Formula, Space group, Case, Theory, Remark, Result
Ta, P42/mnm, dissolved Si, optB86b-vdW on r2SCAN geometries, the same calculation in r2SCAN missed its lab check, "activation energy for interstitial diffusion at equilibrium, referenced to the most stable site 3.60 eV"
the gas-phase abstraction HfI4 + CH3 → HfI3 + CH3I, -, -, PW6B95-D3(BJ)//ωB97X-D3(BJ), "the same calculation in ωB97M-V missed its lab check on activation energies; the saddle lies below the separated products; part of the path wasn't followed, so the barrier may be higher; strong spin-orbit coupling is left out", "transition-state enthalpy at 298 K (relative to the separated reactants, doublet path) 45.4 kJ/mol"
"(Mg, Zr)-codoped w-GaN with Mg on 25% and Zr on 25% of cation sites", -, "zero pressure, one Ga24Mg12Zr12N48 SQS, single-domain state", HSE06, the same calculation in r2SCAN+rVV10 missed its lab check, "piezoelectric strain constant d33 28.1 pm/V; piezoelectric strain constant d31 -9.6 pm/V; piezoelectric strain constant d15 -3.1 pm/V; clamped-film piezoelectric coefficient d33,f along c 15.53 pm/V"
the aqueous cleavage of the Si-C bond of SiF3-CH3 (a cluster model of a low-k organosilicate) by F⁻, -, "4 further explicit waters, etchant at 1 mol/L, associative path", DLPNO-CCSD(T)/CBS//B3LYP-D4 plus ωB97M-V/SMD solvation, "this method missed its lab check; no saddle was found, so a constrained structure stands in for it; in ωB97M-V/SMD it lies below a neighboring minimum, so is no barrier from that side", "Gibbs energy of activation Δ‡G for TS1 measured from the isolated reactants (formation of the Si-F bond, 25 °C) 30.6 kJ mol⁻¹"
hydroxylated monoclinic ZrO2(-111) with 4.5 bridging OH nm⁻², -, "reaction O-H* + HfCl4 → O-HfCl3* + HCl at a full inhibitor layer of butanal (bound by butanal + H* → C4H9O*; 3.0 per nm²), in-plane cell area 1.33 nm²", optB88-vdW//r2SCAN+rVV10, "not checked against measurements; a lower path may exist; from a constrained structure, not a true saddle; the top may be a constrained point on the way into the layer", "E_TS − E(separated reactants) -0.10 eV; inhibitor-induced shift in transition-state energy (inhibited minus uninhibited surface, each at its best site) 2.00 eV"
"Pca2₁ ZrO2 with 12.5% Y on cation sites, compensated by vacancies on 3.12% of O sites", -, "single-domain (111) epitaxial film at +2% in-plane biaxial strain, single Zr28Y4O62 SQS, 1 ∥ long axis, 3 ∥ polarization defined relative to the fluorite phase", r2SCAN+rVV10, not checked against measurements; the polar phase is strongly distorted; a more distorted form of the stress-free polar phase is lower; functionals disagree widely, e33 piezoelectric coefficient -0.07 C m⁻²
aqueous Sn-O scission with F⁻ as the etching species (Sn(OH)3-OSn(OH)3 cluster for SnO2), -, "with 4 more explicit water molecules and 1 mol dm⁻³ etchant, entering group attaches to the metal first, not the most favourable route found", PBE0-D3(BJ)/SMD//B3LYP-D4, "this method missed its lab check; the metal has fewer neighbors than in many solids, so may react far more easily than its film; the metal may hold too few waters; ωB97M-V's barriers on metals are below measured ones; forms with a further bridge, which can be much lower, were left out", "effective activation Gibbs energy at 25 °C (maximum rise above the lowest preceding minimum, reactants included) 48.2 kJ mol⁻¹"
monoclinic hafnium oxide, P21/c, "In atom occupying a Hf lattice site (InHf), N↑ − N↓ equivalent to 2 μB at q = +1 and 1 μB at q = 0", HISS + one-dimensional multiphonon theory with HSE06 coupling, "the same atoms are lower as another defect; the host also self-traps holes; from an extrapolated curve; near or past the s-wave limit, so it only shows fast capture; such values missed their lab check badly, and real capture can be far faster", "direct multiphonon hole capture cross-section at 300 K, charge state 0 1.9e-14 cm²"
rutile germanium dioxide, -, "Cu atom occupying a Ge lattice site (CuGe), charge -1, spin 1, about D2h symmetry, nucleus: O with 2 Ge at 1.84 to 1.86 Å and 1 Cu at 1.94 Å, 1.94 Å from the atom with the most spin, mean of 4 alike", r2SCAN on HSE06 geometries, in a test radical the isotropic part was over 25% off the all-electron value, ¹⁷O isotropic hyperfine coupling constant -34.7 MHz; anisotropic ¹⁷O hyperfine coupling constant b (A∥ = a + 2b) -12.6 MHz
amorphous InGaZnO4 (cooled at 3 K/ps), -, "O atom (bonded to 1 In, 1 Ga and 2 Zn; 3.17 Å from the defect) at interstitial H (charge -1; as a hydroxyl; nearest metals Ga at 2.4 Å, Zn at 2.5 Å, Zn at 2.9 Å, Zn at 2.9 Å and Ga at 3.1 Å)", LAK on r2SCAN geometries, "such values missed their lab check; a learned potential made the glass; metals trap two of the electrons, and in HSE06 such forms are almost never as stable as charge +1", nuclear quadrupole coupling constant C_Q of ¹⁷O -2.97 MHz
elementary step Al(CH3CH(CH2)CH3)3Cl* → Al(CH3CH(CH2)CH3)3* + Cl* over the Al–Ni-terminated (110) surface of NiAl, -, -, optB88-vdW//rev-vdW-DF2, the same calculation in rev-vdW-DF2 missed its lab check, forward activation barrier from the adsorbed reactant 0.46 eV
gas-phase dissociation OtBu⁻ → tBu + O⁻, -, parent molecule: tert-butoxyl radical, ωB97M-V//ωB97X-D3(BJ), not checked against measurements, D(0 K) 4.28 eV
alpha-quartz SiO2, P3221, "vacancy of O next to a vacancy of Si, net spin 0 μB at charge +2 and 1 μB at charge +1, in a metastable form at charge +1", DD-r2SCAN, "one charge is never the lowest (negative U); such barriers missed their lab check, and real ones can be far lower", "activation barrier for capture of an electron at charge +2, Marcus model 0.84 eV; classical activation energy for hole capture at charge +1, from the CC diagram 1.76 eV; Marcus barrier height for hole trapping at the defect with charge +1 0.59 eV"
stack of 7 MoSe2 monolayers arranged as AbA BcB CaC AbA BcB CaC AbA, -, "registry given bottom first, anions in caps", LDA, not checked against measurements, Δz between the facing atomic planes of layers 1 and 2 (bottom layer = 1) 3.040 angstrom; Δz between the facing atomic planes of layers 2 and 3 (bottom layer = 1) 3.043 angstrom; Δz between the facing atomic planes of layers 3 and 4 (bottom layer = 1) 3.043 angstrom; Δz between the facing atomic planes of layers 4 and 5 (bottom layer = 1) 3.043 angstrom; Δz between the facing atomic planes of layers 5 and 6 (bottom layer = 1) 3.043 angstrom; Δz between the facing atomic planes of layers 6 and 7 (bottom layer = 1) 3.041 angstrom
reaction SiN(C(CH3)(NCH(CH3)2))(CH(CH3)2)* → iPr-amd* + Si* on Ni-terminated δ-Ni2Si(100) (axes b < a < c), -, "iPr-amd: N,N'-diisopropylacetamidinate", RPBE//rev-vdW-DF2, the surface itself rearranges, forward activation barrier from the adsorbed reactant 1.36 eV
Ru(0001) (clean surface), -, "surface Ru atom (bonded to 9 Ru, and to Zr of the adsorbate; 0.1 Å below the adsorbate-free surface's top heavy atom) beside intact adsorbed ZrCl4, surface concentration Γ = 0.99 nm⁻²", r2SCAN on r2SCAN+rVV10 geometries, -, initial-state Bader charge of Ru (no core hole) -0.37 e; Bader charge of Ru with the core hole (hole charge included) -0.63 e